DFT results

According to DFT (r2SCAN), a (210) slab of MnCo$_2$P (manganese cobalt phosphide) in Fm$\bar{3}$m, No. 225 has a surface energy σ of 1.91 J/m2.
At the DFT (r2SCAN) level, the (31-1) surface of KTlBiF6 in P21/c shows a surface energy σ of 0.29 J/m2.
According to DFT (r2SCAN), a (101) slab of Zn$_2$BeWN$_4$ (zinc beryllium tungsten nitride) in I$\bar{4}$, No. 82 has a surface energy σ of 1.57 J/m2.
At the DFT (r2SCAN) level, a (116) slab of LiCoMn$_2$S$_4$ (lithium cobalt manganese sulfide) in I$\bar{4}$2m, No. 121 shows a surface energy σ of 0.73 J/m2.
At the DFT (r2SCAN) level, a (001) slab of Mg$_2$Ni$_2$H (magnesium nickel hydride) in Cmce, No. 64 (ISPIN = 1) shows a surface energy σ of 1.24 J/m2.
At the DFT (r2SCAN) level, a (111) slab of intermetallic Au$_2$Ga$_3$Al in C222$_1$, No. 20 shows a surface energy σ of 0.89 J/m2.
According to DFT (r2SCAN), a (10$\bar{1}$0) slab of Fe$_6$BeSi (iron beryllium silicide) in P$\bar{6}$m2, No. 187 has a surface energy σ of 2.07 J/m2.
At the DFT (r2SCAN) level, a (4$\bar{3}$$\bar{1}$1) slab of Sr$_7$SnB$_6$O$_{18}$ in R$\bar{3}$, No. 148 (remark: may be polar) shows a surface energy σ of 1.06 J/m2.
At the r2SCAN+rVV10 level, a (101) slab of MgAg$_2$SiTe$_4$ in I$\bar{4}$, No. 82 shows a surface energy σ of 0.41 J/m2.
At the DFT (r2SCAN) level, a (010) slab of Ta$_2$CoB$_2$ (tantalum cobalt boride) in Immm, No. 71 shows a surface energy σ of 3.36 J/m2.
According to DFT (r2SCAN), a (100) slab of Cr$_3$GaC (chromium gallium carbide) in Pm$\bar{3}$m, No. 221 has a surface energy σ of 1.72 J/m2.
According to DFT (r2SCAN), a (001) slab of BaNi$_2$N$_2$ (barium nickel nitride) in I4/mcm, No. 140 has a surface energy σ of 0.75 J/m2.
According to DFT (r2SCAN), the (10-10) surface of MnCo3 in P63/mmc has a surface energy σ of 1.89 J/m2.
According to DFT (r2SCAN), a (100) slab of intermetallic CoPd in Cmcm, No. 63 has a surface energy σ of 1.90 J/m2.
At the r2SCAN+rVV10 level, the (10-13) surface of AsF5 in P63/mmc shows a surface energy σ of 0.14 J/m2.
According to DFT (r2SCAN), a (321) slab of intermetallic FeIr$_3$ in I$\bar{4}$3m, No. 217 has a surface energy σ of 2.73 J/m2.
At the DFT-PBEsol level, the (001) surface of Zr4TaWTc4C5 in Pma2 shows a surface energy σ of 2.01 J/m2.
According to r2SCAN+rVV10, a (0001) slab of intermetallic Cr$_2$Al in P$\bar{3}$m1, No. 164 has a surface energy σ of 2.60 J/m2.
According to DFT (r2SCAN), a (10$\bar{1}$1) slab of Cs$_6$Ti$_7$Te$_{14}$ (cesium titanium telluride) in R$\bar{3}$, No. 148 has a surface energy σ of 0.12 J/m2.
At the DFT (r2SCAN) level, a (021) slab of intermetallic Ni$_{13}$Pt$_2$ in P$\bar{1}$, No. 2 shows a surface energy σ of 1.83 J/m2.
At the DFT (r2SCAN) level, a (01$\bar{1}$2) slab of Li$_2$Fe$_2$Os$_2$O$_9$ (lithium iron osmium oxide) in P$\bar{3}$c1, No. 165 shows a surface energy σ of 1.26 J/m2.
At the DFT (r2SCAN) level, a (103) slab of intermetallic Ni$_4$Pd$_3$Cu in P4mm, No. 99 shows a surface energy σ of 1.82 J/m2.
According to DFT (r2SCAN), a (111) slab of intermetallic Hf$_2$Ti$_3$Co$_8$In$_3$ in Pm$\bar{3}$m, No. 221 has a surface energy σ of 2.34 J/m2.
According to DFT (r2SCAN), a (210) slab of TaNb$_4$Fe$_4$Ge$_4$ (tantalum niobium iron germanide) in I4/m, No. 87 has a surface energy σ of 2.30 J/m2.